DFT results

At the MS-PBEl level, W8Al3C (space group P422) (remark: doubtful: the cell and its end members may not have kept one structure) shows a W2Al–W2C mixing energy (I4/mcm endmembers as reference) of 58.92 meV/atom.
According to MS-PBEl, W4AlC (space group I422, #97) (remark: doubtful: the cell and its end members may not have kept one structure) has a W2Al–W2C mixing energy (I4/mcm endmembers as reference) of 172.0 meV/atom.